Simulation summary

Formula; Theory; Result
O–Si(IV)–O migration pathway of silicon at the interface between (110)-oriented silicon and SiO2 (model D, around site 28, 158° and 135° Si–O–Si angles); HSE06 hybrid DFT; "energy of formation relative to the atom in the silicon crystal 4.59 eV; energy change ΔE of the diffusion jump -0.900 eV; migration barrier E_m 0.81 eV"
oxygen adlayer on a Rh(111) slab strained by +1%; r²SCAN (VASP, four layers); "E_ads(O) at 1/4 ML -2.13 eV; work function at 1/4 ML relative to the clean surface 0.51 eV"
oxygen chemisorbed on a one-atom-thick technetium overlayer on the (111) face of silver; the mean of r²SCAN and BEEF-vdW; "E_ads(O) at 1/4 ML -4.54 eV; O adsorption energy (θ = 1/4 → 1/2 ML) -3.90 eV; energy of surface–subsurface layer interchange in the presence of chemisorbed O 1.3 eV atom⁻¹"
P-for-Si substitution in layer 2 of a-Ti0.50Si0.50/Si interface sample 7 (site 2, NN: 1 Ti + 4 Si); r²SCAN (our DFT code, unrelaxed); "segregation energy E_seg from the bulk -0.48 eV; shift in the Schottky barrier for electrons -0.230 eV"